Calculated properties

trigonal NaLi2Y2Zr4N8 in #156 | DFT (PBEsol) | ΔEf -1.52 eV per atom
rhombohedral nickel nitride in #167 | DFT (PBEsol) | ΔEf -0.04 eV per atom [experimental value: Ni3N (P6322): formation enthalpy 0.85 kJ/mol, or 0.0022 eV/atom (298 K)]
triclinic Mg8Ni3Mn2O13 in #2 | r2SCAN+U | ΔEf -2.46 eV per atom
Pt2P2HS2Cl in Pc | DFT (r2SCAN) | ΔEf -0.61 eV per atom
Ba2LaGaSe5 in Ima2 | SCAN | ΔEf -1.88 eV per atom
orthorhombic NiGeTe in #29 | DFT (r2SCAN) | ΔEf -0.12 eV per atom
orthorhombic ZnGaON in #26 | DFT (r2SCAN) | ΔEf -1.08 eV per atom
trigonal Al8Ti3N12 in #157 | DFT (PBEsol) | ΔEf -1.37 eV per atom